Calculated properties

r2SCAN run on Zr₂MnCo₄SnSb₂ in P3m1 finished: mass density = 8.36 g/cm³, decomposition energy ΔE_d (compound minus competing phases) = 92 meV/atom, E_coh = 4.61 eV/atom, density of states at the Fermi energy = 0.26 per eV per atom